Computed values

Formula, Symmetry, System, Method, Remark, Result
indium aluminum gallium nitride (In2AlGa3N6), "Pm, No. 6", -, PET-MAD-S 1.6+D3(BJ) (machine-learned potential), -, V/N 12.4 Å³ per atom
ordered Hg0.4Zn0.6Se0.8Te0.2, "R3m, No. 160", "neutral antisite Zn on the Te sublattice, 40-atom cell, from the pure elements", DFT-HSE06, doubtful: it includes the strain energy of another functional's geometry, formation energy E_f 3.77 eV
platinum nickel silicide (PtNiSi), "P4/nmm, No. 129", -, r2SCAN-L, -, mean density of states in a window of roughly ±0.2 eV centred on EF 0.116 states/eV per atom
Mg2AgInS4, Cm, -, DFT-PBEsol, -, conduction-band effective mass 0.17 m_e
YSI, "Pmmn, No. 59", "nanosheet, 1 layer", DFT (LDA), -, hole effective mass (harmonic mean over directions) 0.428 m_e
titanium gallium carbide (Ti2GaC), "R-3m, No. 166", "(11-20) facet, 6.1 Å film", DFT-r2SCAN, -, surface energy γ 2.53 J m-2
magnesium mercury telluride (MgHg2Te3), "Cc, No. 9", -, DFT-PBEsol, -, Debye temperature ΘD from the average sound velocity 145.1 K
lanthanum lutetium aluminum oxide (LaLu3Al4O12), "Im-3m, No. 229", -, MS1, doubtful: it includes the strain energy of another functional's geometry, alloy formation enthalpy from the Pm-3m parent compounds LaAlO3 and LuAlO3 5.439 meV/atom